{"compound": "near-interface oxygen vacancy in a-Al2O3/a-SiO2", "system": "z = 5.4 Å into a-Al2O3 (z = 0 at interface 2), bonding neighbors: 2 Al", "method": "TASK", "remark": "one site in one model; a metastable level in HSE06; a nearby site is lower; a lower state of another sort isn't counted; includes a wider rearrangement of the stack; not converged with the cell's size; a lower structure may be missing; the same calculation in HSE06 missed its lab check", "(+2/+1) charge transition level above the VBM of amorphous Al2O3 [eV]": 4.31}